DFT results

RPBE//r2SCAN+rVV10 predicts that the removal of one surface atom as Al(g) on clean (110) surface of aluminum (0.90 nm² cell) (remark: not checked against measurements; an upper bound) has a lowest removal energy found among the sites, with any ligands supplied by the surface of 3.27 eV.

HSE06//r2SCAN+rVV10 gives the removal of one surface atom as SiF2(g) on Si(100)-(2×1) slab, one OH plus one H per dimer, every OH on the same row side, after F substitution of 1.7 OH per square nanometre (1.18 nm² cell) (remark: not checked against measurements; an upper bound) a lowest removal energy found among the sites, with any ligands supplied by the surface of 4.94 eV.

r2SCAN+rVV10 gives the removal of one surface atom as MoO2Cl2(g) on (110) face of Mo carrying half a monolayer of O adatoms in threefold hollows with 2×1 periodicity, following adsorptive uptake of 14.3 Cl per nm² (1.12 nm² cell) (remark: not checked against measurements; a rebuilt layer, which a real surface needn't reach; an upper bound) a lowest removal energy found among the sites, with any ligands supplied by the surface of 3.08 eV.

r2SCAN+rVV10 gives the removal of one surface atom as GeF2(g) on clean p(2×2)-reconstructed Ge(100) surface with asymmetric (buckled) dimers after uptake of 9.4 F atoms/nm² (1.28 nm² cell) (remark: not checked against measurements; a rebuilt layer, which a real surface needn't reach; an upper bound) a lowest removal energy found among the sites, with any ligands supplied by the surface of 2.28 eV.

RPBE//r2SCAN+rVV10 predicts that the removal of one surface atom as GaCl3(g) on β-Ga$_2$O$_3$(010) prehydroxylated to 5.8 terminal and 5.8 bridging OH per nm² and then covered with 4.4 adsorbed HCl per nm² (1.37 nm² cell) (remark: not checked against measurements; an upper bound) has a lowest removal energy found among the sites, with any ligands supplied by the surface of 0.64 eV.

RPBE//r2SCAN+rVV10 gives the removal of one surface atom as H2O(g) on rearranged F-bearing amorphous SiO$_2$ surface at an adsorbed HF coverage of 1.4 nm⁻² (1.45 nm² cell) (remark: not checked against measurements; a rebuilt layer, which a real surface needn't reach; an upper bound; one patch of a glass that a learned potential made) a lowest removal energy found among the sites, with any ligands supplied by the surface of 5.71 eV.

RPBE//r2SCAN+rVV10 gives the removal of one surface atom as H2O(g) on surface of amorphous InGaZnO$_4$, initially clean, with HCl adsorbed at an areal density of 1.7 nm⁻² (1.16 nm² cell) (remark: not checked against measurements; a rebuilt layer, which a real surface needn't reach; an upper bound; one patch of a glass that a learned potential made) a lowest removal energy found among the sites, with any ligands supplied by the surface of 1.60 eV.

rev-vdW-DF2//r2SCAN+rVV10 predicts that the removal of one surface atom as RuI4(g) on initially bare RuAl(110), after adsorbing 12.0 I per nm² (1.00 nm² cell) (remark: not checked against measurements; a rebuilt layer, which a real surface needn't reach; an upper bound; r2SCAN+rVV10's magnetism here may be an artefact) has a lowest removal energy found among the sites, with any ligands supplied by the surface of 2.82 eV.